[r²SCAN+rVV10] β-Si3N4(0001) with 6.0 NH2 and 6.0 NH per nm², reaction N-SiI3* + NH3 → N-SiI2(NH2)* + HI (co-reactant's ligand exchange; following N-H* + SiI4 → N-SiI3* + HI; the grafted Si is bonded to one NH of the surface), 1.50 nm² cell: length of the new Si-N bond in the product = 1.69 Å